First-principles data

Calculations on a free-standing (111) film of 5 cation layers cut from cubic P-43m ZrO2 (at -6% biaxial strain, bare, held to its symmetry) with r²SCAN+rVV10 (remark: this method missed its lab check; keeps its phase only while its symmetry is held) yield a cation interlayer relaxation Δd_1,2 vs. bulk (counted from the P+ surface) of -4.2 %, a cation interlayer relaxation Δd_2,3 vs. bulk (counted from the P+ surface) of -1.6 %, a cation interlayer relaxation Δd_3,4 vs. bulk (counted from the P+ surface) of -1.8 % and a cation interlayer relaxation Δd_4,5 vs. bulk (counted from the P+ surface) of -1.9 %.

With r²SCAN+rVV10, we obtain for a free-standing (011) film of 6 cation layers cut from polar orthorhombic (Pca21) Hf0.5Zr0.5O2 (polar axis c, Hf and Zr in alternate planes, with 1 × (F⁻ added on the positive face and O replaced by F on the negative face) per 37 Å² cell) (remark: not checked against measurements) a cation interlayer relaxation Δd_1,2 vs. bulk (counted from the P+ surface) of -22.5 %, a cation interlayer relaxation Δd_2,3 vs. bulk (counted from the P+ surface) of 11.9 %, a cation interlayer relaxation Δd_3,4 vs. bulk (counted from the P+ surface) of -4.1 %, a cation interlayer relaxation Δd_4,5 vs. bulk (counted from the P+ surface) of 6.2 % and a cation interlayer relaxation Δd_5,6 vs. bulk (counted from the P+ surface) of -10.6 %.

With r²SCAN+rVV10, we obtain for a free-standing (100) slab of polar orthorhombic (Pca21) HfO2 with 6 cation layers (polar c axis, 1 NH substituting for O per face in a 25 Å² surface cell) (remark: not checked against measurements) a deviation of the cation interplanar spacing d_1,2 from its bulk value (planes indexed from the surface, averaged over the two film surfaces) of 0.3 %, a deviation of the cation interplanar spacing d_2,3 from its bulk value (planes indexed from the surface, averaged over the two film surfaces) of 0.7 % and a deviation of the cation interplanar spacing d_3,4 from its bulk value (planes indexed from the surface, averaged over the two film surfaces) of 0.5 %.

Calculations on free-standing TiO2(110) (α-PbO2-type parent phase, Pbcn, No. 60, thickness of 2 cation layers) (clean slab, indexed to a 4.5 × 5.5 × 4.9 Å bulk cell) with r²SCAN+rVV10 (remark: this method missed its lab check) yield a deviation of the cation interplanar spacing d_1,2 from its bulk value (planes indexed from the surface, averaged over the two film surfaces) of -1.2 %.

Calculations on a free-standing (10-10) film of 6 cation layers cut from wurtzite (P63mc) ZnO (2×1 cell, with 2 × (O replaced by NH) on each face per 34 Å² cell) with r²SCAN+rVV10 (remark: not checked against measurements) yield a deviation of the cation interplanar spacing d_1,2 from its bulk value (planes indexed from the surface, averaged over the two film surfaces) of -2.7 %, a deviation of the cation interplanar spacing d_2,3 from its bulk value (planes indexed from the surface, averaged over the two film surfaces) of -0.5 % and a deviation of the cation interplanar spacing d_3,4 from its bulk value (planes indexed from the surface, averaged over the two film surfaces) of -0.4 %.